| formula | space group | case | method | remark | result |
|---|---|---|---|---|---|
| BaSn2F5I | Pmma | point defect O_F (site 3 of 3), 1 in every 20 substituted | r2SCAN | - | ΔE_sub 3.2 eV |
| Ta2CoAl3 | P63/mmc | (10-10) surface, 4.4 Å film | r2SCAN | - | magnetic moment per atom 0.2 μB/atom |
| Sr2LuBiO6 | C2/m | neutral point defect Sr_i, 30-atom simulation cell, with respect to the elemental phases | vdW-DF-cx | doubtful: it includes the strain energy of another functional's geometry | ΔEf 0.4 eV |
| Cu2HgSnTe4 | I-42m | point defect Ru_Cu, 1 in every 8 substituted | r2SCAN | doubtful | ΔE_sub 1.8 eV |
| CaY2ZrP4 | P2/m | point defect Nb_Zr, 1 in every 4 substituted | r2SCAN | - | ΔE_sub 1.9 eV |
| CuAg3O4 | Fmmm | - | r2SCAN | - | mass per unit volume 6.894 g cm⁻³; average nearest-neighbor distance 1.978 Å; unit-cell edge length a 6.041 Å; cell length b 6.641 Å; length of lattice vector c 10.83 Å; mean Ag–neighbor distance (4 nearest neighbors) 2.163 Å |
| In3Ag5 | Amm2 | - | PET-OMat-S (machine-learned potential) | - | ΔEf 0.0 eV/atom |
| Mg2Y2Cu (010) surface | Ibam | t_film = 13.5 Å | PBEsol | - | E_surf 1.1 J m-2 |